First-principles data

monoclinic Cd6 S3 Se1 Te2 (space group #5); SevenNet-l3i5+D3(BJ) (machine-learned potential); aggregate shear-wave velocity V_S 1.518 km/s; θ_D from elastic constants 166.8 K
MgZnHg4S5Se (space group Cm); PET-OMAD-S (machine-learned potential); aggregate shear-wave velocity V_S 1.610 km/s; θ_D from elastic constants 186.8 K
MnFeB2 (space group Imm2); DFT (r2SCAN); aggregate shear-wave velocity V_S 5.010 km/s; θ_D from elastic constants 817.2 K
Zn2Cd2SSe2Te (space group P1); Stillinger-Weber (force field); aggregate shear-wave velocity V_S 2.417 km/s; θ_D from elastic constants 271.4 K
orthorhombic Ge2 Lu1 Ru4 Si2 Y1 (space group #38); SevenNet-l3i5 (machine-learned potential); aggregate shear-wave velocity V_S 2.300 km/s; θ_D from elastic constants 298.9 K
orthorhombic Br2 Cl1 Cs2 I3 S1 (space group #42); PET-MAD-S 1.6 (machine-learned potential); aggregate shear-wave velocity V_S 1.139 km/s; θ_D from elastic constants 112.5 K
orthorhombic Cu1 Ni1 Rh1 Ti1 (space group #47); DFT-PBEsol; aggregate shear-wave velocity V_S 3.336 km/s; θ_D from elastic constants 478.7 K
InP (space group P42/mnm); PET-OMAD-S (machine-learned potential); aggregate shear-wave velocity V_S 2.156 km/s; θ_D from elastic constants 240.8 K; vs measured: InP (F-43m): transverse speed of sound 3.1 km/s, Debye temperature 425 K
orthorhombic Bi1 O4 Sc1 (space group #65); DFT (r2SCAN); aggregate shear-wave velocity V_S 3.393 km/s; θ_D from elastic constants 479.9 K
Sc2S2Te (space group Immm); DFT-PBEsol; aggregate shear-wave velocity V_S 2.888 km/s; θ_D from elastic constants 330.0 K
monoclinic Ba6 Ge3 Pb1 Sn2 (space group #5); PET-OMat-S (machine-learned potential); aggregate shear-wave velocity V_S 1.630 km/s; θ_D from elastic constants 160.7 K
rhombohedral F6 Ga1 In2 Na1 (space group #166); DFT-PBEsol; aggregate shear-wave velocity V_S 1.560 km/s; θ_D from elastic constants 213.9 K
monoclinic Ba3 Ca4 Sn4 Sr1 (space group #6); PET-MAD-S 1.6 (machine-learned potential); aggregate shear-wave velocity V_S 2.045 km/s; θ_D from elastic constants 202.5 K
RbKAuP (space group Ama2); DFT-PBEsol; aggregate shear-wave velocity V_S 1.375 km/s; θ_D from elastic constants 149.5 K
monoclinic Hf1 Se4 Ti1 (space group #4); DFT-PBEsol; aggregate shear-wave velocity V_S 2.055 km/s; θ_D from elastic constants 245.9 K
orthorhombic As1 Be4 Na4 P3 (space group #44); PET-MAD-S 1.6+D3(BJ) (machine-learned potential); aggregate shear-wave velocity V_S 4.643 km/s; θ_D from elastic constants 592.0 K
Ti3TaNb2Mn3Ru3 (space group Cmm2); PET-OMat-S (machine-learned potential); aggregate shear-wave velocity V_S 3.179 km/s; θ_D from elastic constants 432.7 K
La3YP4 (space group Pm-3m); DFT (r2SCAN); aggregate shear-wave velocity V_S 3.213 km/s; θ_D from elastic constants 354.6 K
rhombohedral Fe1 Na1 O3 (space group #167); hybrid DFT (HSE06) (remark: not the ground state); aggregate shear-wave velocity V_S 4.175 km/s; θ_D from elastic constants 656.2 K
Na8Se3S (space group Pm-3m); PET-OMAD-S (machine-learned potential); aggregate shear-wave velocity V_S 2.438 km/s; θ_D from elastic constants 275.2 K
monoclinic Ba2 Ni1 O4 Sr1 (space group #15); rigid-ion Morse (force field) (remark: doubtful: it relaxed to a cell whose proportions differ from the given one's by over 8%); aggregate shear-wave velocity V_S 2.285 km/s; θ_D from elastic constants 289.9 K
triclinic Ag4 Ge1 S6 Ti1 (space group #1); DFT-PBEsol; aggregate shear-wave velocity V_S 1.615 km/s; θ_D from elastic constants 195.8 K
Ga2AlP2Sb (space group I-4m2); DFT-PBEsol; aggregate shear-wave velocity V_S 3.107 km/s; θ_D from elastic constants 362.8 K
triclinic K1 Se3 Sn1 (space group #2); DFT-PBEsol; aggregate shear-wave velocity V_S 1.291 km/s; θ_D from elastic constants 136.9 K
monoclinic Be1 Bi1 Sb1 Si1 (space group #9); PET-OMAD-S (machine-learned potential); aggregate shear-wave velocity V_S 2.258 km/s; θ_D from elastic constants 254.3 K
tetragonal Hf2 O8 Si1 Ti1 (space group #119); DFT (r2SCAN); aggregate shear-wave velocity V_S 3.500 km/s; θ_D from elastic constants 520.0 K
ZnCd3SeS2Te (space group Cm); Stillinger-Weber (force field); aggregate shear-wave velocity V_S 2.443 km/s; θ_D from elastic constants 272.5 K
monoclinic Bi2 Cs1 K1 O4 (space group #5); MACE-MPA-0 (machine-learned potential); aggregate shear-wave velocity V_S 1.150 km/s; θ_D from elastic constants 131.6 K
orthorhombic Bi1 Cs2 Li4 Sb1 (space group #25); SevenNet-0 (machine-learned potential); aggregate shear-wave velocity V_S 1.499 km/s; θ_D from elastic constants 155.0 K
cubic Mg4 O8 Si1 Ti1 (space group #216); PET-OMAD-S (machine-learned potential); aggregate shear-wave velocity V_S 5.194 km/s; θ_D from elastic constants 797.4 K
monoclinic Cd1 Hg2 Se3 Te1 Zn1 (space group #8); DFT-PBEsol; aggregate shear-wave velocity V_S 1.506 km/s; θ_D from elastic constants 165.4 K
tetragonal C2 La4 Si1 Sn1 Y2 (space group #139); hybrid DFT (HSE06); aggregate shear-wave velocity V_S 2.996 km/s; θ_D from elastic constants 332.5 K